Calculated properties

* non-crystalline Si3N4 with surface concentrations [NH2] = 4.3 nm⁻² and [NH] = 4.3 nm⁻², etch step (*N)3Si(NH2) + HF(g) → (*N)3SiF + NH3(g) (HF replacing NH2), Si center with Si-N distances of 1.72, 1.75, 1.77 and 1.77 Å before reaction, 1.72 Å bond cleaved, 1.16 nm² simulation cell: r²SCAN+rVV10 (remark: its edge-sharing tetrahedra may be unusually reactive; one patch of a glass that a learned potential made; one site of one small amorphous model; the surface is metastable, as it has a lower form) final-state length of the newly formed Si–F bond 1.61 Å
* amorphous SiO2 with 4.1 OH per nm², etch step (*O)2Si(OH)2 + HF(g) + HF(g) → (*O)2SiF(OH) + HF(g) + H2O(g) (HF replacing OH, with a second HF as the proton's relay), at a site where one Si atom starts bonded to O at 1.60, O at 1.63, O at 1.64, O at 1.64 Å, 1.45 nm² cell: r²SCAN+rVV10 (remark: one patch of a glass that a learned potential made; one site of one small amorphous model; the surface is metastable, as it has a lower form) product-state length of the new Si-F bond 1.58 Å
* Si(111) covered by 1 ML Cl (one per top Si atom), etch step (*Si)3SiCl + HF(g) → (*Si)2SiClF + *SiH (HF breaking the Si-Si back bond), 1.15 nm² supercell: r²SCAN+rVV10 (remark: other bonds change too) product-state length of the new Si-F bond 1.61 Å, product-state length of the new Si-H bond 1.51 Å
* 4H-SiC(0001) surface with each topmost Si atom terminated by one H atom, etch step (*C)3SiH + HF(g) → (*C)2SiHF + *CH (HF breaking the Si-C back bond), cell area 0.98 nm²: r²SCAN+rVV10 (remark: on the hexagonally stacked one of this polytype's two terraces) final-state length of the newly formed Si–F bond 1.61 Å, final-state length of the newly formed C–H bond 1.08 Å
* amorphous Si2N2O with surface concentrations [NH2] = 1.7 nm⁻², [OH] = 3.4 nm⁻² and [NH] = 3.4 nm⁻², etch step (*NH)(*O)SiF2 + HF(g) + HF(g) → (*O)SiF3···*NH2 + HF(g) (HF adding across the Si-N back bond, with a second HF as the proton's relay; once the site has reacted with 1 HF), Si center with initial d(Si–F) = 1.58, 1.60 Å, d(Si–O) = 1.62 Å and d(Si–N) = 1.68 Å, cell area 1.18 nm²: r²SCAN+rVV10 (remark: its edge-sharing tetrahedra may be unusually reactive; one patch of a glass that a learned potential made; one site of one small amorphous model; the surface is metastable, as it has a lower form) final-state length of the newly formed Si–F bond 1.68 Å, final-state length of the newly formed N–H bond 1.02 Å
* Si0.5Ge0.5(100)-(2×1), with one F on each dimer atom, etch step (*Ge)(*GeF)(*Si)SiF + F2(g) → (*Ge)(*Si)SiF2 + *GeF2 (F2 breaking the Si-Ge dimer bond), initial bond lengths at one Si site: Si–F 1.59 Å, Si–Si 2.36 Å, Si–Ge 2.39 and 2.47 Å, cell area 1.22 nm²: r²SCAN+rVV10 (remark: one random arrangement of the alloy) product-state length of the new Si-F bond 1.59 Å, product-state length of the new Ge-F bond 1.72 Å